Calculated properties

crystal  system  theory  result
wurtzite-type GaN with indium substituted on 16.7% of the cation sites  (0001) film at +1% biaxial strain, one quasi-random Ga40In8N48 cell  r²SCAN+rVV10  average effective coordination number of Ga 4.0; average bond length lav of Ga 1.962 Å; average effective coordination number of In 4.0; average bond length lav of In 2.130 Å; average effective coordination number of N 3.9; average bond length lav of N 1.980 Å
zinc blende Ga0.75Sc0.25N with B on 2.08% of the cation sites  stress-free, one quasi-random Ga35Sc12BN48 cell  r²SCAN+rVV10  average effective coordination number of Ga 4.0; average bond length lav of Ga 1.957 Å; average effective coordination number of Sc 4.0; average bond length lav of Sc 2.069 Å; average effective coordination number of B 3.9; average bond length lav of B 1.649 Å
wurtzite GaN with B on 16.7% of the cation sites  (0001) film at 0% biaxial strain, one quasi-random Ga40B8N48 cell  r²SCAN+rVV10  average effective coordination number of Ga 4.0; average bond length lav of Ga 1.934 Å; average effective coordination number of B 3.8; average bond length lav of B 1.625 Å; average effective coordination number of N 3.4; average bond length lav of N 1.828 Å
layered hexagonal GaN co-doped with 8.33 cat% Sr and 8.33 cat% Zr, held flat  stress-free, one quasi-random Ga40Sr4Zr4N48 cell  r²SCAN+rVV10  average effective coordination number of Ga 3.6; average bond length lav of Ga 1.962 Å; average effective coordination number of Sr 4.7; average bond length lav of Sr 2.372 Å; average effective coordination number of Zr 4.6; average bond length lav of Zr 2.119 Å